{"compound": "Ge2Sb2Te5", "space_group": "Cm", "system": "(010) surface, 9.0 Å film", "method": "r2SCAN meta-GGA", "γ_surf [J/m^2]": 0.2}